Simulation summary

At the r2SCAN+D4 level, a neutral Se self-interstitial (Seᵢ) in trigonal Se (27-atom supercell, elemental reference states) (remark: doubtful: it includes the strain energy of another functional's geometry) shows a defect formation energy of 1.3 eV.
At the DFT-PBE level, the (110) rutile-type ZnF₂ surface (slab thickness = 13.3 Å) shows a CBM depth below vacuum of 5.1 eV.